DFT-r2SCAN run on Ruddlesden-Popper Ba2SnO4, substitutional Ru on the Sn site (Ru_Sn), 1/5 substitution finished: net spin magnetisation per cell = 2 μB, max. atomic spin moment ms = 1.242 μB
DFT-r2SCAN run on TiRh5 [Cmmm, No. 65], substitutional Zr on the Ti site (Zr_Ti), 1/6 substitution finished: substitution energy E_sub = 0.01 eV
GAM run on KCuO2 (100) surface [Cmcm, No. 63], slab thickness = 11.2 Å (remark: doubtful: it includes the strain energy of another functional's geometry) finished: surface energy per unit area = 0.28 J/m^2
DFT-HSE06 run on Cu2SiSeTe2 [Cmc2_1, No. 36] finished: threshold energy for strong absorption (10 per micrometer) = 1.632 eV, reflectivity R(λ = 589 nm) = 31.75 %, RI at 589 nm = 3.315, extinction coefficient κ (λ = 589 nm) = 0.900, RI at 193 nm = 2.238, extinction coefficient κ (λ = 193 nm) = 1.819